[r2SCAN+rVV10] RbTbCdTe3 [Cmcm]: energy spacing of the two uppermost valence bands = 0.05 eV
[r2SCAN] BaSrPdAu [Amm2]: average Bader volume per Ba atom = 28.8 Å^3, average Bader volume per Sr atom = 21.9 Å^3, average Bader volume per Pd atom = 34.8 Å^3, average Bader volume per Au atom = 35.7 Å^3
[r2SCAN] C2InSTi4 [P-6m2]: average interband dielectric loss factor ε″ over the 800–2500 nm band = 34
[r2SCAN+rVV10] Fr3LaCl6 [P42/m]: La 5d orbital occupancy per atom = 1.6, La 4f orbital occupancy per atom = 0.2, La 4f-band center vs. VBM (occupied states) = -0.42 eV, Cl 3p orbital occupancy per atom = 5.6, Cl 3p-band center vs. VBM (occupied states) = -0.68 eV
[r2SCAN] AgIn5Sc2 [Pbam]: lightness (L*) = 85, a* coordinate in CIELAB color space = -1, CIE 1976 b* coordinate = 8, chroma C* = 8
[r2SCAN] As2CrO2Y2Zn [P-4m2]: minimum Y–O interatomic distance = 2.25 Å, minimum Cr–As interatomic distance = 2.54 Å, minimum Zn–As interatomic distance = 2.54 Å
[r2SCAN] AgNiZr [P4/nmm]: unscreened Drude plasma frequency ħω_p = 3.97 eV, minimum principal-axis bare plasma energy ħω_p,min = 3.32 eV, lowest plasmon energy ħω_pl = 12.09 eV, solar energy absorption of an opaque layer = 49 %, T_vis of a 10 nm film = 19 %, width of the photon-energy range with hyperbolic dispersion = 0.00 eV
[r2SCAN] Co2Sn13 [P-1]: mean Bader charge on cobalt atoms = -0.54 e, mean Bader charge on tin atoms = 0.08 e
[r2SCAN] In3Pt12Ti [P4/mmm]: small-sphere absorption in water over the 400–700 nm range = 10 μm²/μm³, small-sphere absorption in water over the 700–1350 nm range = 3.0 μm²/μm³
[r2SCAN+rVV10] HfHTeCl [R3m]: energy spacing of the two uppermost valence bands = 0.04 eV
[r2SCAN] AsPd4Sb3Sr2 [P-4m2]: unscreened Drude plasma frequency ħω_p = 4.03 eV, minimum principal-axis bare plasma energy ħω_p,min = 2.34 eV, lowest plasmon energy ħω_pl = 13.71 eV, localized surface plasmon resonance quality factor −ε1/ε2 at 633 nm = 0.91, solar energy absorption of an opaque layer = 38 %, T_vis of a 10 nm film = 54 %
[r2SCAN+U] GeLa2NiO6 [C2/m]: effective electron mass along a* = 1.6 m0, c-axis electron effective mass = 3.0 m0, conduction-band effective mass along b = 3.0 m0